Simulation summary

β-Ga2O3 (C2/m), F on O's site next to a vacancy of Ga, on the Ga site with 4 O neighbours at a mean 1.84 Å and the O site with 3 Ga neighbours at a mean 1.91 Å, net spin 1 μB at charge -1 and 0 μB at charge -2, in a metastable form at charge -2 / DD-r2SCAN (remark: the host also self-traps holes; from an extrapolated curve; such barriers missed their lab check, and real ones can be far lower) / classical barrier to hole trapping by the defect in charge state -2, from configuration-coordinate curves 0.71 eV